Boltzmann equation in r²SCAN predicts that monoclinic O5 Pb3 Ti1 (space group P2<sub>1</sub>) has a share of the lattice thermal conductivity that is tunnelling between modes at 300 K by the Boltzmann equation in r2SCAN of 27.78 %, a ratio of the best direction's lattice thermal conductivity to the worst's at 300 K by the Boltzmann equation in r2SCAN of 1.47, a lattice thermal conductivity in its worst direction at 300 K by the Boltzmann equation in r2SCAN of 0.88 W/(m K), a mean width of the phonons, as a share of their frequency, at 300 K by the Boltzmann equation in r2SCAN of 5.74 % and a mean lattice thermal conductivity in r2SCAN at 300 K of 1.08 W/(m K).

Boltzmann equation in r²SCAN+rVV10 gives trigonal Bi1 Sb2 Te3 (space group P-3m1) a share of the lattice thermal conductivity that is tunnelling between modes at 300 K by the Boltzmann equation in r2SCAN of 9.75 % and a mean width of the phonons, as a share of their frequency, in r2SCAN with dispersion forces at 300 K of 2.3 %.

Boltzmann equation in r²SCAN predicts that corundum (Al<sub>2</sub>O<sub>3</sub>) has a share of the lattice thermal conductivity that is tunnelling between modes at 300 K by the Boltzmann equation in r2SCAN of 1.71 %, a ratio of the lattice thermal conductivity in r2SCAN at 300 K in the best direction to that in the worst of 1.1, a lattice thermal conductivity in r2SCAN at 300 K in the worst direction of 34.64 W/(m K), a mean width of the phonons, as a share of their frequency, in r2SCAN at 300 K of 0.7 % and a mean lattice thermal conductivity at 300 K by the Boltzmann equation in r2SCAN of 35.81 W/(m K). Experiment gives it a thermal conductivity of 40 W/(m K) (corundum).

Boltzmann equation in r²SCAN predicts that cubic Al2 O1 Ti3 (space group P4<sub>1</sub>32) has a share of the lattice thermal conductivity that is tunnelling between modes at 300 K by the Boltzmann equation in r2SCAN of 2.00 % and a mean width of the phonons, as a share of their frequency, at 300 K by the Boltzmann equation in r2SCAN of 0.40 %.

Boltzmann equation in r²SCAN gives monoclinic O1 Sc2 Se2 (space group C2/m) a share of the lattice thermal conductivity that is tunnelling between modes at 300 K by the Boltzmann equation in r2SCAN of 3.16 %, a ratio of the lattice thermal conductivity in r2SCAN at 300 K in the best direction to that in the worst of 2.5, a lattice thermal conductivity in r2SCAN at 300 K in the worst direction of 4.29 W/(m K), a mean width of the phonons, as a share of their frequency, in r2SCAN at 300 K of 1.5 % and a mean lattice thermal conductivity at 300 K by the Boltzmann equation in r2SCAN of 7.16 W/(m K).

Boltzmann equation in r²SCAN gives monticellite (CaMgSiO<sub>4</sub>) (space group Pnma) a share of the lattice thermal conductivity that is tunnelling between modes at 300 K by the Boltzmann equation in r2SCAN of 6.26 %, a ratio of the best direction's lattice thermal conductivity to the worst's at 300 K by the Boltzmann equation in r2SCAN of 1.53, a lattice thermal conductivity in r2SCAN at 300 K in the worst direction of 5.08 W/(m K), a mean width of the phonons, as a share of their frequency, at 300 K by the Boltzmann equation in r2SCAN of 1.54 % and a mean lattice thermal conductivity at 300 K by the Boltzmann equation in r2SCAN of 6.83 W/(m K). When it is measured, the thermal conductivity is 3.18 W/(m K) (monticellite, 298 K).

Boltzmann equation in r²SCAN+rVV10 predicts that rhombohedral Al1 As1 Te1 Zn1 (space group R3m) has a share of the lattice thermal conductivity that is tunnelling between modes at 300 K by the Boltzmann equation in r2SCAN of 0.36 %, a ratio of the best direction's lattice thermal conductivity to the worst's at 300 K by the Boltzmann equation in r2SCAN of 1.30, a lattice thermal conductivity in its worst direction at 300 K by the Boltzmann equation in r2SCAN of 19.67 W/(m K), a mean width of the phonons, as a share of their frequency, at 300 K by the Boltzmann equation in r2SCAN of 0.69 % and a mean lattice thermal conductivity in r2SCAN with dispersion forces at 300 K of 23.62 W/(m K).

Boltzmann equation in r²SCAN predicts that Na2PtO2 (space group Immm) has a share of the lattice thermal conductivity that is tunnelling between modes at 300 K by the Boltzmann equation in r2SCAN of 0.87 %, a ratio of the best direction's lattice thermal conductivity to the worst's at 300 K by the Boltzmann equation in r2SCAN of 7.12, a lattice thermal conductivity in its worst direction at 300 K by the Boltzmann equation in r2SCAN of 6.67 W/(m K), a mean width of the phonons, as a share of their frequency, at 300 K by the Boltzmann equation in r2SCAN of 1.41 % and a mean lattice thermal conductivity in r2SCAN at 300 K of 21.28 W/(m K).